formula; space group; system; functional; remark; result
amorphous Ga2O3; -; "O atom (bonded to 3 Ga; 2.46 Å from the defect) at interstitial H (charge -1; as H on metal; nearest metals Ga at 1.6 Å, Ga at 1.8 Å, Ga at 3.3 Å, Ga at 3.3 Å and Ga at 3.4 Å)"; HSE06 on r²SCAN geometries; "such values missed their lab check; a learned potential made the glass; usually not the lowest form at this charge"; quadrupole coupling C_Q of ¹⁷O 5.86 MHz
O vacancy in the near-interface region of SiO2 on polar-face 4H-SiC; -; 3.1 Å into the amorphous SiO2 from interface 1, the Si face, (0001), of 4H-SiC against SiO2, total charge 0, reaction: Si-Si + HF → Si-F + H-Si; HISS; "one path at one site in one model; not checked against measurements"; "forward barrier 0.73 eV; reverse barrier 2.64 eV; reaction energy (final less initial state) -1.91 eV"
gaseous NiCl2; -; name: nickel dichloride; binary-encounter-Bethe (BEB) theory on Hartree-Fock orbitals with an ωB97M-V threshold; not checked against measurements; total electron-impact ionization cross section at 12 eV 0.00588 Å²
α-cristobalite SiO2(101) with a single-silanol density of 4.9 nm⁻²; -; "gain peak (mostly the rock of CH3 bonded to C; the higher in wavenumber of 2 such) in the infrared difference spectrum (after less before, reacting groups only, field normal to the surface, 20 cm-1 line width) of the step O-SiMe3* + [AlMe2(OiPr)]2 → O-Al2Me3(OiPr)2* + SiMe4 (earlier: SiMe3(NMe2) binds at O-H and loses NMe2 as HNMe2), computational cell 1.6 nm² in area"; r²SCAN+rVV10; "not checked against measurements; the product may have lower forms"; infrared intensity gained (per cell, as that of one line of the same height) 71 km/mol
m-HfO2(-111) surface, adsorbate-free; -; reaction H2O → OH* + H* (dissociative adsorption), simulation box cross-sectional area: 1.31 nm2; transition-state theory on rev-vdW-DF2//r²SCAN+rVV10; "r2SCAN+rVV10 missed its lab check on barriers; a lower path may exist"; "log10 of the rate constant of crossing the barrier in s⁻¹ (from the adsorbed state, 100 °C) 10.0; log10 of the rate constant of crossing the barrier in s⁻¹ (from the adsorbed state, 200 °C) 10.7; log10 of the rate constant of crossing the barrier in s⁻¹ (from the adsorbed state, 300 °C) 11.1; log10 of the rate constant of crossing the barrier in s⁻¹ (from the adsorbed state, 400 °C) 11.3"
a-InGaZnO (In:Ga:Zn = 10:1:1); -; "O atom (bonded to 2 In and 1 Ga; 3.33 Å from the defect) at an O vacancy (charge 0; the missing O was bonded to 2 In and 1 Ga; nearest metals In at 1.7 Å, Ga at 1.8 Å, In at 2.6 Å, Zn at 3.7 Å and Ga at 3.8 Å)"; LAK on r²SCAN geometries; "such values missed their lab check; a learned potential made the glass"; quadrupole coupling C_Q of ¹⁷O 4.61 MHz
cubic diamond (C); -; C_i–Ge_C complex, charge -1, spin 1/2, about Cs symmetry, nucleus: C with 4 C at 1.38 to 1.55 Å, 1.38 Å from the atom with the most spin; DD-PBE0 on HSE06 geometries; -; "isotropic ¹³C hyperfine coupling a -22.3 MHz; axial ¹³C hyperfine coupling b (A∥ = a + 2b) -1.73 MHz; net spin on the atom (in its Voronoi cell) 0.005 electrons"
wurtzite AlN; P63mc; W on Al's site, charge -1, spin 2, about Cs symmetry, nucleus: Al with 4 N at 1.83 to 1.90 Å, 3.32 Å from the atom with the most spin, mean of 2 alike; r²SCAN on HSE06 geometries; sensitive to the k-mesh; "quadrupole coupling eQVzz/h of ²⁷Al -3.53 MHz; net spin on the atom (in its Voronoi cell) 0.023 electrons"
amorphous ternary oxide containing gallium and zinc in a mole ratio of 1 to 2; -; "O atom (bonded to 3 Zn; 3.87 Å from the defect) at interstitial H (charge -1; as H on metal; nearest metals Zn at 1.6 Å, Zn at 1.7 Å, Zn at 2.0 Å, Zn at 2.7 Å and Zn at 3.4 Å)"; HSE06 on r²SCAN geometries; "such values missed their lab check; a learned potential made the glass; usually not the lowest form at this charge"; quadrupole coupling C_Q of ¹⁷O 5.14 MHz
Cl-terminated Si(100)-(2×1) (one Cl per dimer atom); -; "etch step Cl2(g) → Cl (on a further Si) + Cl (on a further Si and its neighbour Si), with the surface's Si-Si parted (the first reaction of Cl2 near the C-Si dimer bond of (*Si)2(*SiCl)CCl; C in place of the reacting Si atom), simulation box with 1.18 nm² in-plane area"; r²SCAN+rVV10; its k-points omit Γ, so the gap may be too wide; "highest occupied level of the slab (before the step, relative to vacuum) -6.22 eV; lowest unoccupied level of the slab (before the step, relative to vacuum) -4.77 eV"
amorphous In-Ga-Zn oxide (In:Ga:Zn = 2:3:1); -; O atom (bonded to 3 In and 1 Ga at 1.90 to 2.41 Å), defect-free, quenched sample 5; r²SCAN; "such values missed their lab check; a learned potential made the glass"; "quadrupole coupling C_Q of ¹⁷O -2.95 MHz; field-gradient asymmetry η 0.87"
Langmuir–Hinshelwood step RhCl(CO)2* + Al* → Rh(CO)2* + AlCl* on the (111) surface of Rh precovered with 11.9 Al per nm²; -; slab area 1.01 × 10⁻¹⁴ cm² per cell; harmonic transition-state theory on rev-vdW-DF2; "this method missed its lab check on clean surfaces' barriers; a bond is so stretched that an adsorbate may be little more than its pieces; an adsorbed state may be short-lived; it may split as it lands; the surface itself rearranges; the layer rearranges into a higher form than its reference, and a lower one may exist; the search may have missed a lower arrangement of the layer; the barrier may be too low, as DFT didn't follow the whole path; no saddle, as the path falls straight to the products; may be too fast, as any rise to the separated fragments isn't counted"; "log10 of the forward rate constant in s⁻¹ (200 °C, per site at unit coverages) 11.4; log10 of the forward rate constant in s⁻¹ (300 °C, per site at unit coverages) 11.5; log10 of the forward rate constant in s⁻¹ (400 °C, per site at unit coverages) 11.7"
N vacancy with 2 H atoms added near the interface between Si3N4 and Si(001); -; at a depth of 0.3 Å in amorphous Si3N4 from interface 1; HSE06; one site in one model; net spin moment (charge state -1) 0.00 μB
Y/P co-doped tetragonal HfO2 (P42/nmc) with 3.12% Y and 3.12% P on the cation sites; -; zero pressure, one Hf30YPO64 SQS; r²SCAN+rVV10; "not checked against measurements; the tetragonal cell is distorted, and is tetragonal only on average; the cell is held, and may deform if free"; mean optical permittivity 4.66
Cd substituting for Ti at the (11-21)[1-100] symmetric tilt grain boundary in hcp Ti; -; 1 Cd/(0.25 nm² GB), tension ⊥ GB, T = 0 K, fixed lateral cell, 36-site bicrystal, min. width 5.1 Å, GB–GB distance 13 Å, ε vs. clean bicrystal length, tension > 0; RPBE; "a lower structure of the boundary may exist; the cell's two boundaries interact; the boundary hardly binds this guest, so it's unlikely to reach this coverage"; normal stress (at 13.5% strain) 10.0 GPa
oxidation by aqueous Cl2 of the Si–Si bond in silicon modeled as a Si(SiH3)(OH)2–SiH3 cluster; -; one-step oxidation pathway at c_etchant = 1 M, model with 3 additional explicit H₂O; ωB97M-V/C-PCM//B3LYP-D4; this method missed its lab check; "Gibbs energy of the reactant complex relative to the separated reactants (25 °C) 16.0 kJ/mol; Gibbs energy of the transition state relative to the separated reactants (2 Si-Cl bonds form, Si-Si breaks and Cl-Cl breaks, 25 °C) 72.0 kJ/mol; Gibbs energy of the product complex relative to the separated reactants (25 °C) -408.9 kJ/mol"
amorphous ternary oxide containing gallium and zinc in a mole ratio of 1 to 1; -; "O atom (bonded to 3 Ga and 1 Zn; 2.87 Å from the defect) at interstitial H (charge +1; as a hydroxyl; nearest metals Zn at 2.2 Å, Zn at 2.5 Å, Ga at 2.7 Å, Zn at 2.7 Å and Ga at 2.8 Å)"; r²SCAN; "not checked against measurements; a learned potential made the glass; includes a lasting rearrangement of the glass; without the cell's charged background, about 0.2 eV higher per unit of positive charge; with the core hole its sign may differ"; "initial-state O 1s binding-energy shift (relative to its element's mean in the defect-free film) 1.15 eV; initial-state O 1s binding-energy shift (relative to the same atom without the defect) -0.10 eV"
solid Li2(diglyme)(hfac)2(H2O); -; ordered model of a disordered molecular solid, P-1 symmetry, primitive-cell Z = 2; r²SCAN-D4//rev-vdW-DF2; the same calculation in rev-vdW-DF2 missed its lab check on differences between like compounds; sublimation enthalpy at 298 K 163.3 kJ/mol
aqueous [Ce(C4H5NO4)(H2O)6]⁺; -; "tricapped trigonal prismatic, doublet, ligand bound by 1 amine N and 2 carboxyl O; ligand, in any protonation state: iminodiacetate"; B3LYP-D4/C-PCM with no outer waters; a structure keeps a stray imaginary mode; "O-H bond length of the most positive H 0.970 Å; zero-point energy 632.9 kJ/mol; coordination number of Ce 9"
amorphous ternary oxide containing indium and gallium in a mole ratio of 1 to 5; -; "O atom (bonded to 4 Ga; 3.22 Å from the defect) at interstitial H (charge -1; as a hydroxyl; nearest metals Ga at 2.6 Å, In at 2.7 Å, Ga at 2.8 Å, Ga at 3.1 Å and Ga at 3.2 Å)"; r²SCAN; "not checked against measurements; a learned potential made the glass; metals trap two of the electrons, and in HSE06 such forms are almost never as stable as charge +1; includes a lasting rearrangement of the glass; without the cell's charged background, about 0.2 eV higher per unit of positive charge; with the core hole its sign may differ"; "initial-state O 1s binding-energy shift (relative to its element's mean in the defect-free film) -0.07 eV; initial-state O 1s binding-energy shift (relative to the same atom without the defect) 0.15 eV"
zinc-blende InP; -; Rh_In, total magnetic moment 1 μB for q = +1 and 2 μB for q = 0; r²SCAN + one-dimensional multiphonon theory with HSE06 coupling; "the spin is unsure; from an extrapolated curve; other routes probably dominate; such values missed their lab check badly, and real capture can be far faster"; direct multiphonon capture cross-section at 300 K (electron capture at charge +1) 8.3e-23 cm²
amorphous In-Ga oxide (In:Ga = 2:1); -; In atom (bonded to 5 O at 2.02 to 2.28 Å), defect-free, quenched sample 6; HSE06 on r²SCAN geometries; "such values missed their lab check, which had only other elements; a learned potential made the glass"; quadrupole coupling C_Q of ¹¹⁵In -113 MHz
GaN(0001) with Cl at three quarters of a monolayer relative to the top Ga layer; -; ligand transfer Cl* + Al(CH3)3 → CH3* + AlCl(CH3)2, which hands CH3 to a top Ga atom (originally bonded to 3 N and 2 Cl), periodic surface cell, 1.05 nm² in area; r²SCAN+rVV10; "the polar slab has an unscreened field; the saddle may be that of another motion"; "zero-point correction to the activation barrier (from the start of the path) 0.04 eV; zero-point correction to the transition-state energy (relative to the separated reactants) 0.05 eV"
gas-phase dissociation SbCl3(NMe3) → SbCl2(NMe3) + Cl; -; -; r²SCAN-D4//ωB97X-D3(BJ); not checked against measurements; bond dissociation energy at 0 K 3.50 eV